Computed values

conversion of adsorbed CH3CH and adsorbed oxygen into adsorbed CH3C and adsorbed OH on Ru(0001) | optB88-vdW//rev-vdW-DF2 (remark: the same calculation in rev-vdW-DF2 missed its lab check) | ETS − EIS, with the reactants adsorbed separately as the initial state 1.59 eV